DFT results

Q: What does r²SCAN give for the (100) surface of ScPdPtGa (space group F-43m) (ending in half a plane of PdPt over ScGa)?
A: The avg. surface energy γs is 1.61 J/m^2 and the mean direction-averaged surface stress (tensile positive) is 1.5 N/m.

Q: What does r²SCAN give for RbY(SeO₃)Cl₂(001) (space group P1̄, triclinic) (outermost layer Rb, subsurface Cl, Cl, Se, O and O)?
A: The Rb surface-atom displacement along the outward normal, referenced to the slab center is -0.25 Å.

Q: What does r2SCAN+U give for ScMoO₄(010) (space group Pbcn, orthorhombic) (outermost layer 2 O, subsurface Mo, from the bulk band edges)?
A: The electron affinity (EA) is 4.2 eV.

Q: What does r2SCAN with HSE06 band edges give for a germanium self-interstitial in K2NiF4-type Ca₂GeO₄ (growth conditions most conducive to defect formation)?
A: The defect formation energy at mid-gap is 5.04 eV.

Task: estimate the r²SCAN result for DyPd₂Si₂(103) (space group I4/mmm, tetragonal) (outermost layer Pd, subsurface Si).
Answer: half the trace of the surface stress tensor (tensile positive) 1.1 N/m

Task: estimate the r2SCAN with HSE06 band edges result for an oxygen self-interstitial in Na₂Ta₄O₁₁ (space group R3̄c, rhombohedral) (remark: further charges may be stable).
Answer: unpaired electron count at charge +3 1, unpaired electron count at charge +2 0.00, unpaired electron count at charge +1 1, unpaired electron count at charge 0 0.00 and unpaired electron count at charge -2 0.00

Task: estimate the r2SCAN with HSE06 band edges result for a substitutional lithium impurity at the calcium site in Ba₂CaF₆ (space group Immm, orthorhombic) (growth conditions most conducive to defect formation) (remark: further charges may be stable).
Answer: defect formation energy of the +1 charge state for EF at the valence band edge 1.13 eV, defect formation energy of the 0 charge state for EF at the valence band edge 0.97 eV and defect formation energy of the -1 charge state for EF at the valence band edge 3.64 eV

Task: estimate the r2SCAN with HSE06 band edges result for a cadmium-on-silver antisite defect in AgCd₂GaS₄ (space group I4̄2m, tetragonal).
Answer: donor level (0/+1) above Ev 2.07 eV and donor level (0/+1) below Ec 0.03 eV

Task: estimate the r2SCAN+rVV10 with HSE06 band edges result for a potassium vacancy in KLaS₂ (space group R3̄m, rhombohedral) (growth conditions most conducive to defect formation) (remark: further charges may be stable).
Answer: defect formation energy at mid-gap 0.85 eV

Q: What does r2SCAN+rVV10 give for Sn₂Cl₃F (space group C2/m, monoclinic)?
A: The ΔEf is -1.4 eV atom⁻¹.

Q: What does r2SCAN+rVV10 give for TiS2 (space group R-3m)?
A: The energy cost of exfoliation per unit area (ΔE_exf) is 18.2 meV/Å², the energy cost per atom of exfoliating a layer is 61 meV per atom, the exfoliation energy relative to a lower-energy bulk stacking is 21.3 meV/Å² and the ionization potential (IP) of the isolated layer is 6.08 eV.

Q: What does r²SCAN give for PuPt(110) (space group Cmcm, orthorhombic) (outermost layer Pt, subsurface Pu)?
A: The WF is 3.7 eV.